DFT results

compound  case  functional  remark  relative energy of the parent bulk polymorph, referenced to bulk monoclinic P21/c [meV per cation]
a free-standing (001) film of 6 cation layers cut from polar orthorhombic (Pca21) ZrO2  polar axis c, with 1 × (O added as a peroxide) on each face per 27 Å² cell, faces named by its polarization as cut  PBEsol on r²SCAN+rVV10 geometries  not checked against measurements  52.3
a free-standing (110) film of 6 cation layers cut from tetragonal (P42/nmc) HfO2  indexed on a 3.6 × 3.6 × 5.2 Å cell, with 1 × (O replaced by 2 F) on each face per 26 Å² cell  one-shot HSE06 on r²SCAN+rVV10 orbitals and geometries  not checked against measurements  155.5
a free-standing (001) film of 6 cation layers cut from tetragonal (P42/nmc) Hf0.5Zr0.5O2  indexed on a 3.6 × 3.6 × 5.2 Å cell, Hf and Zr in alternate planes, with 1 HCl taken up on each face per 26 Å² cell  r²SCAN on r²SCAN+rVV10 geometries  not checked against measurements  113.7